Calculations on molybdenum zinc indium fluoride (MoZnInF₆) (space group P312) with r²SCAN yield a volume per atom of 17.1 Å³/atom.

With GGA-PBEsol, we obtain for TaGeP (space group P4/nmm) (remark: without LO-TO splitting) a top zone-centre optical mode of 358 cm-1.